Computed values

r²SCAN+SOC gives monoclinic V<sub>5</sub>Ru<sub>2</sub> (C2/m, no. 12) (remark: doubtful: it includes the strain energy of another functional's geometry) a formation energy from the elements of -0.36 eV per atom.

optB88-vdW gives La2GaAl5 (Amm2) (remark: doubtful: it includes the strain energy of another functional's geometry) a formation energy from the elements of -0.51 eV per atom.